At the r²SCAN on HSE06 geometries level, Ag on Zn's site next to interstitial Li in wurtzite ZnO [P63mc] (charge +1, spin 1/2, about Cs symmetry, nucleus: O with 1 Li at 1.83 Å, 3 Zn at 1.98 to 2.03 Å and 1 Ag at 2.38 Å, 2.38 Å from the atom with the most spin, mean of 2 alike) (remark: in a test radical the isotropic part was over 25% off the all-electron value) shows an isotropic ¹⁷O hyperfine coupling a of -18.2 MHz and an axial ¹⁷O hyperfine coupling b (A∥ = a + 2b) of -13.0 MHz. At the r²SCAN with semicore states level, a Zn atom (bonded to 5 O at 1.94 to 2.16 Å) in amorphous In-Ga-Zn oxide (In:Ga:Zn = 2:1:3) (defect-free, quenched sample 6) (remark: such values missed their lab check; a learned potential made the glass) shows a quadrupole coupling C_Q of ⁶⁷Zn of -15.6 MHz. At the PBEsol on r²SCAN+rVV10 geometries level, a free-standing (0001) film of 7 cation layers cut from α (corundum, R-3c) Al2O3 (indexed on a 4.8 × 4.8 × 13.0 Å cell, 2×2 cell, bare, doped with 1 Ga for Al per 78 Å² cell, dopants in the second cation layer) (remark: the same calculation in r2SCAN+rVV10 missed its lab check) shows a segregation energy from the film's middle (negative if favorable) of 0.052 eV per Ga. According to PBEsol, polar orthorhombic (Pca21) ZrO2 with Be on 3.12% of the cation sites and compensating vacancies on 1.56% of the O sites (Zr31BeO63 SQS (one configuration), (111) film strained biaxially by -2%, collective polarization reversal, o-t-o path) (remark: not checked against measurements) has a switching barrier of 20.4 meV per formula unit, an energy of the reversed state relative to the start, with the dopants left in place of -4.6 meV per formula unit and a spontaneous polarization (half the charge switched along c) of 53.3 μC/cm². According to r²SCAN, Ge_db + F (site back-bonded to three Ge) near the interface of a GeO2 film on a Ge(001) substrate (1.4 Å from interface 2 on the Ge side) (remark: one site in one model; the site was built around H, so may be tight; a lower structure may be missing; not checked against measurements) has a binding energy (positive if bound) relative to a free F atom (charge 0 before and after) of 4.29 eV, a binding energy (positive if bound) relative to a free F atom (Fermi level at the VBM of Ge) of 4.22 eV, a binding energy (positive if bound) relative to a free F atom (Fermi level at mid-gap of Ge) of 4.09 eV and a binding energy (positive if bound) relative to a free F atom (Fermi level at the CBM of Ge) of 3.96 eV. According to transition-state theory on r²SCAN+rVV10, the etch step (*O)2Si(OH)2 + HF(g) + HF(g) → (*O)2SiF(OH) + HF(g) + H2O(g) (HF replacing OH, with a second HF as the proton's relay) on a-SiO2 with 4.1 OH/nm² (initial first coordination shell of one Si: four O neighbors at 1.60, 1.63, 1.64, 1.64 Å, in-plane cell area 1.45 nm²) (remark: this method missed its lab check on barriers; a higher saddle may lie on the way; one patch of a glass that a learned potential made; one site of one small amorphous model; the products lie above the transition state; the surface is metastable, as it has a lower form) has a log10 of the rate constant of crossing the barrier in s⁻¹ (from the adsorbed state, 25 °C) of 1.2, a log10 of the rate constant of crossing the barrier in s⁻¹ (from the adsorbed state, 250 °C) of 5.8 and a log10 of the rate constant of crossing the barrier in s⁻¹ (from the adsorbed state, 600 °C) of 8.2. At the r²SCAN ΔSCF on r²SCAN+rVV10 geometries level, a C atom (in C2H6N; bonded to 3 H and N; one of 2 alike) of reacted Ta(NMe2)5 (split into C8H24N4Ta (on Ge) and C2H6N (on Ge)) on adsorbate-free Ge(100) with buckled Ge-Ge dimers in a p(2×2) arrangement (adsorption density 0.78 nm⁻²) (remark: not checked against measurements; other products may be lower) shows a core-level C 1s binding-energy shift (relative to C bonded to 3 H and N in gaseous Ta(NMe2)5) of -0.69 eV, an initial-state part of the C 1s shift (relative to C bonded to 3 H and N in gaseous Ta(NMe2)5) of 0.89 eV and a final-state (screening) part of the C 1s shift (relative to C bonded to 3 H and N in gaseous Ta(NMe2)5) of -1.58 eV. According to r²SCAN+rVV10, the band of the symmetric C-H stretch of CH3 bonded to Ga (2 modes per cell) at the reacting site after the step GaMe3 → GaMe2* + Me* on pristine Ru(0001) (1.0 nm² supercell) (remark: the product may have lower forms) has a mean length of the stretching bonds of 1.094 Å and a Cartesian force constant between the bond's two atoms (along the bond) of 30.2 eV/Å². At the r²SCAN on PBEsol geometries level, randomly placed Hf atoms on Rh sites in Rh [Fm-3m] (12.0 per 100 lattice sites) shows a density of states at the Fermi level of 1.0 states/(eV atom). At the r²SCAN level, Ag on the Mo site in AlMo3 [No. 223] (chemical-potential range limited by precipitation of the pure elements or by vacancies forming spontaneously, without other compounds as competing phases) (remark: not checked against measurements) shows a solution energy (Mo-rich, Ag from bulk Ag) of 2.54 eV and a solution energy (Al-rich, Ag from bulk Ag) of 2.20 eV. At the HSE06 level, a near-interface V_Ga at HfO2/GaAs(110) (GaAs side of interface 2, 3.3 Å in, lower GaAs (110) face against HfO2, 4 As first neighbours) (remark: one site in one model; a broken-symmetry spin state; this method missed its lab check) shows an effective correlation energy U (charge -1) of 0.19 eV and an effective correlation energy U (charge -2) of 0.31 eV. According to r²SCAN, an O atom (bonded to 2 Ga and 1 Zn; to 2 Ga and 2 Zn without the defect; 2.23 Å from the defect) at an O vacancy (charge +2; the missing O was bonded to 1 In and 2 Ga; nearest metals Ga at 2.4 Å, In at 2.5 Å, Ga at 3.4 Å, In at 3.4 Å and Ga at 3.4 Å) in amorphous phase of In-Ga-Zn-O with 2:3:1 cation stoichiometry (remark: such values missed their lab check; a learned potential made the glass; includes a lasting rearrangement of the glass; the sign means little, as η is near 1) has a quadrupole coupling C_Q of ¹⁷O of 4.79 MHz and a field-gradient asymmetry η of 0.97.